First-principles data

Task: estimate the PBEsol result for BCd₂FO₃ in R-3c.
Answer: computed minimum direct band gap 2.923 eV

Q: What does r²SCAN give for Al₄PdPt₅Sr₂ in Cmmm?
A: The G_Hill is 67.12 GPa, the E_VRH is 172.5 GPa, the Poisson's ratio (Hill) is 0.285, the polycrystalline longitudinal sound velocity is 4.644 km/s, the vt (polycrystal) is 2.548 km/s and the elastic-constant Debye temperature TD is 321.1 K.

Task: estimate the HSE06 result for Mn3PtN in P-4m2.
Answer: computed bandgap 0.00 eV

Task: estimate the LDA result for a 2D form of ordered As₂S₁.₅Te₁.₅ (+3% in-plane biaxial strain).
Answer: hole eff. mass (directional harmonic avg.) 0.589 m₀, E(ε) − E(0) 10.60 meV/atom and mean in-plane 2D stress (positive = tensile) 2.098 N/m

Task: estimate the Tersoff (force field) result for GeSi₅ in C222 (biaxially strained by -1.5% in the (001) plane).
Answer: E(ε) − E(0) 4.206 meV/atom and average in-plane normal stress (+ tensile, − compressive) -2.218 GPa

Task: estimate the PBEsol result for AgAuS₄SiZn in I-4 (biaxially strained by -1% in the (001) plane).
Answer: volume 20.0 A^3/atom

Q: What does HLE17 give for Ag₃FO₄S in P-43m (under biaxial strain of -3.6% in the (001) plane, other dimensions fixed)?
A: The computed minimum direct band gap is 3.780 eV.

Q: What does MACE-MPA-0 (machine-learned potential) give for ordered Cs₀.₅Rb₁.₅PBr₅ in Pmm2 (pressure: 1 GPa)?
A: The volume is 35.9 A^3/atom.